At the RPBE level, Mo self-diffusion along the Σ13 (510)[001] symmetric tilt grain boundary in bcc Mo (remark: the same calculation in r2SCAN missed its lab check) shows a total activation energy for diffusion along [001] of 1.80 eV.
According to DD-r²SCAN, vanadium at the Ga position in InGaZnO4 (space group P2/m) (cation-ordered cell, minimum-energy defect configuration for every charge state) (remark: the supercell may bias an open shell's anisotropy; not checked against measurements) has a lowest eigenvalue of the elastic dipole tensor in charge state 0 (positive for lattice expansion) of 1.8 eV, an intermediate eigenvalue of the elastic dipole tensor in charge state 0 (positive for lattice expansion) of 2.5 eV and an elastic dipole tensor, max. principal value (q = 0, > 0 for expansion) of 3.0 eV.
According to CCSD(T)//PBE0-D3(BJ), the gas-phase reaction Mo(CO)5(SMe2) → Mo(CO)4(SMe2) + CO has a bond-breaking enthalpy at 298 K of 147.2 kJ mol⁻¹.
At the rev-vdW-DF2 level, the band of the Si-H stretch of SiH bonded to three Si (one mode per cell) at the reacting site before the step SbH3(g) → SbH2* + H* (at two bonded surface atoms (bare Si and bare Si)) on (110)-oriented silicon with hydrogen surface termination outside the reaction site (cell covering 1.3 square nanometres) shows a harmonic vibrational wavenumber ν̃ of 2082 cm^-1.